Simulation summary

Task: estimate the SOGGA result for substitutional tantalum on the zirconium site in cubic Fe1 Ru1 Sc1 Zr1 (F-43m, cubic) (1 in 8) (remark: doubtful).
Answer: density of states within about 0.4 eV of the Fermi energy 0.826 states/eV per atom